| formula | space group | case | functional | remark | result |
|---|---|---|---|---|---|
| hexagonal La2O3 | P-3m1 | W on La's site | HSE06 | spin-orbit coupling matters here, and is left out; less sure for a partly filled d or f shell; r2SCAN misplaces the host's 4f levels; the host's gap may be too narrow | transition level above valence band (+3/+2) 3.31 eV; transition level below conduction band (+3/+2) 1.96 eV; transition level above valence band (+2/0) 3.69 eV; transition level below conduction band (+2/0) 1.58 eV; transition level above valence band (0/-1) 4.28 eV; transition level below conduction band (0/-1) 0.99 eV |
| clean (001)-oriented C54 TiSi₂ surface | - | F atom (bonded to Ti of the surface; one of 2 alike) of reacted XeF2 (split into Xe (on Ti) and 2 × F (on Ti)), surface coverage 0.64 nm⁻² | RPBE ΔSCF on r2SCAN+rVV10 geometries | not checked against measurements; the thin slab distorts; the surface is metastable, as it has a lower form; other products may be lower | core-level F 1s binding-energy shift (relative to F bonded to Xe in gaseous XeF2, after adding the adsorbate-free surface's work function) -3.88 eV |